Simulation summary

| Compound | Symmetry | System | Method | Remark | Result |
|---|---|---|---|---|---|
| ZrTaSn2Se8 | P2/m | sheet, 1 layer | HSE12 | - | calculated band gap 0.00 eV |
| YRu2GeSi | I4mm | (100) surface, 8.3 Å film | DFT (r2SCAN) | - | mean distance to the nearest neighbour 2.496 Å; distance between the film's outermost nuclei 6.489 Å; shortest distance between two atoms 2.304 Å |
| CoNiCuSi | F-43m | point defect Au_Co, 1 in 8 | hybrid DFT (HSE06) | doubtful | net spin moment of the cell 11.07 μB |
| NaGaAs | C2/m | (001) surface, 21.3 Å film | hybrid DFT (HSE06) | - | mean distance to the nearest neighbour 2.662 Å; distance between the film's outermost nuclei 19.00 Å; shortest distance between two atoms 2.517 Å |
| Ti5TaSb2 | P-4m2 | point defect Ta_Ti^{×} (site 1 of 2), 32-atom cell, from the pure elements | DFT (PBEsol) | - | formation energy 0.55 eV |
| CaCo6As4 | P-6m2 | Ir substituting for Co (11-fold site), 1 in 18 | r²SCAN+rVV10 | doubtful: the cells may be in different spin or electronic states, so their differences needn't come from the stated change | substitution energy -0.18 eV |
| Eu2PI | R-3m | (11-20) surface, 6.4 Å film | HISS | - | largest spin moment on one atom 6.934 μB |
| PbS2 | - | (010) film, about 10 Å thick, with Sn for the outermost Pb | DFT (LDA) | - | ionization potential 4.63 eV |
| K3InCl6 | R-3 | point defect Cu_i^{×}, 30-atom cell | DD-RSH-CAM | doubtful | calculated widest gap near the Fermi level 3.270 eV |
| ZnSn3Te4 | P4/mmm | - | DFT (r2SCAN) | - | lattice constant a 4.420 Å; lattice constant c 12.35 Å; density 6.416 g/cm³; mean distance to the nearest neighbour 2.999 Å; mean distance from Zn to its 6 nearest neighbours 3.055 Å |
| Ba2SrS3 | P-3m1 | - | SCAN | - | calculated band gap 2.61 eV |
| Ir4Co | I4/m | - | DFT (r2SCAN) | - | lattice constant a 6.003 Å; lattice constant c 3.810 Å; density 20.03 g/cm³; mean distance to the nearest neighbour 2.661 Å; mean distance from Co to its 12 nearest neighbours 2.683 Å |
| ZrTiMo2Ge2 | Pmn21 | - | DFT (PBEsol) | - | formation energy -0.58 eV per atom |
| HfTa5Mo4 | P4/mmm | (101) surface, 12.6 Å film | DFT (r2SCAN) | - | work function 3.73 eV |
| Hf3Zr3Co4Si6 | Amm2 | - | hybrid DFT (HSE06) | - | density of states within about 0.4 eV of the Fermi level 0.475 states/eV per atom |
| Ag8As | I4/mmm | Au substituting for Ag (next to 10 Ag and 2 As), 1 in 24 | hybrid DFT (HSE06) | - | density of states within about 0.4 eV of the Fermi level 0.256 states/eV per atom |